crystal  system  functional  remark  equilibrium charge state with E$_F$ = E$_{VBM}$ of Si$_{0.25}$Ge$_{0.75}$ [e]  stable charge state at the CBM of Si$_{0.25}$Ge$_{0.75}$ [e]
interstitial H near the interface of SiO2 on relaxed Si0.25Ge0.75(001)  1.5 Å into the amorphous SiO2 from interface 2, bonded to 1 O at charge +1, bonded to 1 Si at charge -1  r2SCAN  one site in one model; shallow levels aren't counted; the H stays a proton, with its electrons on the stack's own atoms; its depth differs with its charge  1  -1